transition-state theory with Eckart tunneling on PW6B95-D3(BJ)//ωB97X-D3(BJ) run on the gas-phase oxidative addition Co(CH2CHCH2)(CO)2 + CH4 → CoH(CH2CHCH2)(CH3)(CO)2 (remark: the same calculation in ωB97M-V missed its lab check on rates; may be far slower at low pressure) finished: log10 of the rate constant in cm³ molecule⁻¹ s⁻¹ (100 °C, high-pressure limit) = -33.2, log10 of the rate constant in cm³ molecule⁻¹ s⁻¹ (200 °C, high-pressure limit) = -29.0, log10 of the rate constant in cm³ molecule⁻¹ s⁻¹ (300 °C, high-pressure limit) = -26.2, log10 of the rate constant in cm³ molecule⁻¹ s⁻¹ (400 °C, high-pressure limit) = -24.2
transition-state theory with Eckart tunneling on ωB97M-V//ωB97X-D3(BJ) run on the gas-phase protolysis VCl4 + (CH3)3CNH2 → V((CH3)3CNH)Cl3 + HCl (remark: this method missed its lab check on rates) finished: log10 of the rate constant in cm³ molecule⁻¹ s⁻¹ (100 °C, high-pressure limit) = -20.1, log10 of the rate constant in cm³ molecule⁻¹ s⁻¹ (200 °C, high-pressure limit) = -19.0, log10 of the rate constant in cm³ molecule⁻¹ s⁻¹ (300 °C, high-pressure limit) = -18.2, log10 of the rate constant in cm³ molecule⁻¹ s⁻¹ (400 °C, high-pressure limit) = -17.7